Calculated properties

formula, space group, case, theory, remark, surface energy σ [J/m^2]
InSbTe2, R-3m, "(10-10) surface, 7.7 Å film", MACE-MPA-0 (machine-learned potential), -, 0.21
hexagonal magnesium sulfide MgS(10-10) slab, "P63mc, No. 186", 3.5 Å thick layer, DFT (LDA), doubtful: it includes the strain energy of another functional's geometry, 0.92
Ni2AgIn, P-3m1, "(10-10) surface, 14.6 Å film", DFT (r2SCAN), "doubtful: the cells may differ in a second way, such as a distortion that only some of them made, so their differences needn't come from the stated change", 1.34
monoclinic CoNi2Au3Sn6 intermetallic, "C2/m, No. 12", "(100) surface, 12.7 Å thick layer", DFT (PBEsol), -, 1.24
Pd3Ag4, Immm, "(100) surface, 7.0 Å film", r2SCAN+D3(BJ)-ATM, -, 1.61
hexagonal calcium lanthanum nickel germanide CaLaNi4Ge2(11-20) slab, "P-6m2, No. 187", 6.1 Å thick layer, PET-OMat-S (machine-learned potential), -, 1.17
Rb2Cd2SSe2, C2/m, "(110) surface, 4.1 Å film", DFT (PBEsol), -, 0.29
tetragonal AuAgIn intermetallic, "I4mm, No. 107", "(110) surface, 10.1 Å thick layer", HISS+SOC, doubtful: it includes the strain energy of another functional's geometry, 0.51
ScZrRuIn, P4mm, "(110) surface, 4.5 Å film", DFT (LDA), doubtful: it includes the strain energy of another functional's geometry, 1.60
orthorhombic In4PAs3(100) slab, "Pmn21, No. 31", 6.4 Å thick layer, PBEsol+D3, doubtful: it includes the strain energy of another functional's geometry, 0.77
tetragonal yttrium germanide Y3Ge2(101) slab, "P4/mbm, No. 127", 5.5 Å thick layer, AM05, doubtful: it includes the strain energy of another functional's geometry, 1.55
Y3Ru2Zn, P4/mmm, "(110) surface, 9.6 Å film", optB86b-vdW, doubtful: it includes the strain energy of another functional's geometry, 1.57
rhombohedral Ta3Mo4 intermetallic, "R-3m, No. 166", "(10-11) surface, 11.4 Å thick layer", r2SCAN+SOC, doubtful: it includes the strain energy of another functional's geometry, 3.40
monoclinic Sc6SeS5(010) slab, "C2/m, No. 12", 5.5 Å thick layer, hybrid DFT (HSE06), doubtful: it includes the strain energy of another functional's geometry, 1.08
tetragonal ScHfZnIn intermetallic, "P4mm, No. 99", "(110) surface, 4.5 Å thick layer", DFT (r2SCAN), -, 1.41
tetragonal Ti2WRh intermetallic, "P4/mmm, No. 123", "(110) surface, 4.4 Å thick layer", r2SCAN+rVV10, -, 2.77